Computed values

compound	space group	case	method	remark	result
Ag5Ge	R32	-	DFT (r2SCAN)	-	formation enthalpy 0.09 eV per atom
FeCl2F6	R-3	-	r2SCAN+D3(BJ)	doubtful	volume 14.7 Å³ per atom
In2Al5GaTe4S4	Cm	-	HSE06+D3	-	volume 27.3 Å³ per atom
NiOF3	C2/m	-2.4% uniaxial strain along [010], other dimensions held	rVV10	doubtful: the cell isn't fully relaxed	magnetic moment 0.40 Bohr magnetons per atom